{"compound": "thermal atomic layer deposition of Mo on Mo(110) using MoO2Br2, O2 and CH3OH, pulsed in that order", "system": "doses: 10 Pa for 2 s then 100 Pa for 10 s then 100 Pa for 10 s, with 5 s purges", "method": "a mean-field microkinetic model on optB88-vdW//rev-vdW-DF2 (worse than guessing on published processes)", "remark": "this model missed its lab check; saturation is unsure, as dense layers rebuild the surface; no growth of Mo, with solid MoO2 favoured; that may be false, as this functional puts deposition too far uphill", "net Mo growth per cycle (100 °C) [atoms/nm²]": 0.00, "net Mo growth per cycle (200 °C) [atoms/nm²]": 0.00, "net Mo growth per cycle (300 °C) [atoms/nm²]": 0.00, "net Mo growth per cycle (400 °C) [atoms/nm²]": 0.00}